Computed values

Ni3V2S8 (#55) by HSE06 => calculated Eg 0.83 eV
Y3Mg3Rh2Ga (#189) by r²SCAN => average volume per atom 21.2 A^3/atom
hilgardite-type Sr2B5O9Cl by r²SCAN => incompressibility 74 GPa
TiTa2V2B6 (Cmmm) by r²SCAN => NN B–B separation 1.76 Å, nearest-neighbour bond length d(V–B) 2.25 Å, nearest-neighbour bond length d(Ta–B) 2.34 Å, nearest-neighbour bond length d(Ti–B) 2.37 Å
Y3Co2Pd (P4/mmm) by r²SCAN => real part of the dielectric constant at a wavelength of 633 nm 1.9, ε″(633 nm) 17
Mg4Ag5 (#193) by r²SCAN => Drude plasma energy ħΩ_p 6.14 eV, square root of the mean-square Fermi velocity 9.44 ×10⁵ m/s, ρλ 13.4 ×10⁻¹⁶ Ω m², lowest plasma frequency ωp 6.10 eV, ħω_p (max) 6.21 eV, product of bulk resistivity and mean free path (ρ0λ) along the optimal axis 12.5 ×10⁻¹⁶ Ω m²
Gd2SiBr2 (P-3m1) by r²SCAN+rVV10 => basal-plane hole effective mass 0.99 m₀, hole mass parallel to the c-axis 25 m₀
CoInGa2O6 (#15) by r²SCAN+U => highest spin moment in any atom-centred sphere 3.01 μB